Calculated properties

[PET-MAD-S 1.6 (machine-learned potential)] monoclinic ordered Sc3SiTe1.5Se0.5 (C2): bulk modulus = 64 GPa
[PET-MAD-S 1.6 (machine-learned potential)] trigonal SnPbCdSe3 (P3m1): bulk modulus = 54 GPa